DFT results

C_O defect near the interface between amorphous HfO₂ and the amorphous InGaZn₄O₇ beneath it, 0.2 Å from interface 1 on the amorphous HfO₂ side; r2SCAN (remark: one site in one model; a metastable level in HSE06; includes a wider rearrangement of the stack; an unsure charge correction; its depth differs with its charge; the same calculation in HSE06 missed its lab check); (+5/+4) charge transition level above the VBM of amorphous InGaZn₄O₇ 0.55 eV